Simulation summary

K2Cd2PoO6 in C2/m by DFT-r2SCAN => electron mass parallel to the b-axis 0.47 m₀, m<sub>e</sub>* at 6° from a 0.48 m₀, conduction-band effective mass at 6° from the normal to the (001) plane 0.71 m₀
BaLa<sub>3</sub>Se<sub>4</sub> in No. 194 by r²SCAN+rVV10 => volume 29.7 Å^3/atom
AgAuF<sub>5</sub> in No. 15 by r²SCAN+rVV10 => electron effective mass m<sub>n</sub>* (density of states) 6.0 m₀, N<sub>c</sub> at 300 K 3.7e+20 cm⁻³, CB1–CB2 separation within the CBM spin channel 0.00 eV, effective hole mass 4.4 m₀, m<sub>h</sub>* (DOS) 5.4 m₀, effective density of states in the valence band at 300 K 3.2e+20 cm⁻³
AgPtF<sub>6</sub> in No. 15 by r²SCAN shifted to the HSE06 gap => refractive index n along [010] at λ = 589 nm 2.83, refractive index along the a axis at 589 nm 2.15, refractive index at 589 nm normal to the ab plane 3.21